Computed values

Calculations on the reaction O-[C4H12NSi]* + Hf(MeCp)2Me2 → O-Hf(MeCp)2Me* + [C4H12NSi]Me (Hf(MeCp)2Me2 = dimethylbis(methylcyclopentadienyl)hafnium) at a full inhibitor layer of bis(dimethylamino)dimethylsilane (bound by SiMe2(NMe2)2 + H* → SiC4H12N* + C2H7N; 2.1 per nm²) on amorphous SiO2 with 4.1 OH per nm² (1.45 nm² cell) with optB88-vdW//r2SCAN+rVV10 (remark: not checked against measurements; a higher saddle may lie on the way; from a constrained structure, not a true saddle; one patch of a glass that a learned potential made; the slab has a lower form) yield a ΔE‡ relative to the separated reactants of 1.60 eV and an activation barrier relative to the adsorbed state of 2.82 eV.